Computed values

* α-cristobalite SiO2(101) slab bearing 4.9 single silanols (≡Si-OH) per square nanometer of surface, band of the Si-O stretch of O bonded to Si and Sn (mixed with the Sn-O stretch of O bonded to Si and Sn; one mode per cell) at the reacting site after the step Sn-O-H* + HfCl4 → Sn-O-HfCl3* + HCl (earlier: SnCl4 binds at O-H and loses Cl as HCl, then H2O replaces the grafted group's Cl with OH, releasing HCl (three times)), 1.6 nm² supercell: PBEsol (remark: such values missed their lab check in r2SCAN+rVV10; the product may have lower forms) harmonic wavenumber 1004 cm-1